Calculations on tris(cyclopentadienyl)lanthanum adsorbed on a-SiO₂ with an OH site density of 4.1 sites/nm² (surface cell area 1.45 nm², p = 10 Pa) with transition-state theory on ωB97M-V//r2SCAN+rVV10 (remark: not checked against measurements; one patch of a glass that a learned potential made; the slab has a lower form) yield a log10 of the equilibrium fractional coverage by the intact molecule at 250 °C, ignoring reactions of -0.2. Calculations on Mo(CO)6 adsorbed on a full inhibitor layer of hexafluoroacetylacetone (enol) (bound by Hhfac + NH2* → C5HO2F6* + NH3; 1.7 per nm²), less one molecule per cell, on a-Si₃N₄ with 4.3 NH₂/nm² and 4.3 NH/nm² (surface cell area 1.16 nm², p = 10 Pa) with transition-state theory on r2SCAN+rVV10 (remark: not checked against measurements; one patch of a glass that a learned potential made; the slab has a lower form; with estimated vibrations) yield a log10 of the equilibrium fractional coverage by the intact molecule at 250 °C, ignoring reactions of -6.4. With transition-state theory on optB88-vdW//r2SCAN+rVV10, we obtain for methoxo(methyl)bis(methylcyclopentadienyl)hafnium adsorbed on a full inhibitor layer of aniline (bound by aniline → C6H6N* + ½ H2; 1.9 per nm²), less one molecule per cell, on bare ruthenium(0001) (surface cell area 1.57 nm², p = 10 Pa) (remark: not checked against measurements; with estimated vibrations) a log10 of the equilibrium fractional coverage by the intact molecule at 250 °C, ignoring reactions of -2.7. With transition-state theory on optB88-vdW//r2SCAN+rVV10, we obtain for iodoethane adsorbed on bare tungsten(110) (surface cell area 1.13 nm², p = 10 Pa) (remark: not checked against measurements) a log10 of the equilibrium fractional coverage by the intact molecule at 250 °C, ignoring reactions of -0.5.